Simulation summary

compound  space group  theory  net magnetic moment μ [μB/atom]
Cs2Rb3Na2Ag8V5O20  C2, #5  r²SCAN+rVV10  0.00